compound	space group	theory	remark	energy of mixing from SiO2 and SnO2 in the P6322 structure [meV/atom]
O8SiSn3	P3	r²SCAN	doubtful: the cell and its end members may not have kept one structure	10.33